Calculated properties

| compound | case | method | remark | minimum energy barrier for a single hop from H₂ to one H on a metal atom plus a hydroxyl, charge 0 [eV] | E_mig of the lowest-barrier single jump of H₂ at q = 0 [eV] |
|---|---|---|---|---|---|
| interstitial H₂ molecule in amorphous In-Ga-Zn oxide (In:Ga:Zn = 5:1:3) | averaged over sites neighbouring voids | DD-PBE0 | a learned potential made the glass; not checked against measurements | 0.44 | 1.21 |